| Formula | Case | Functional | Remark | (+1/-1) charge transition level above the a-HfO$_{2}$ VBM [eV] | (+1/-1) charge transition level below the CBM of amorphous HfO$_{2}$ [eV] | (+1/-1) charge transition level above the a-SiO$_{2}$ VBM [eV] | (+1/-1) charge transition level below the CBM of amorphous SiO$_{2}$ [eV] |
|---|---|---|---|---|---|---|---|
| hydrogen interstitial close to the amorphous HfO$_{2}$/amorphous SiO$_{2}$ interface | within amorphous SiO$_{2}$, 2.3 Å off interface 2, attached to 1 O in charge state q = +1, to 1 Si in charge state q = -1 | HSE06 | one site in one model; not converged with the cell's size; its depth differs with its charge; this method missed its lab check | 3.74 | 1.81 | 4.24 | 3.24 |